Formula  Case  Functional  Remark  Transition level above valence band of In0.5Ga0.5As (-1/-2) [eV]
Ga vacancy near the Al2O3/As-terminated In0.5Ga0.5As(001) interface  d = 5.4 Å from interface 1 on the In0.5Ga0.5As side, upper In0.5Ga0.5As (001) face with As termination contacting Al2O3, 4×As coordination  DFT (r2SCAN)  one site in one model; one charge is only metastable; not converged with the cell's size; the same calculation in HSE06 missed its lab check  0.27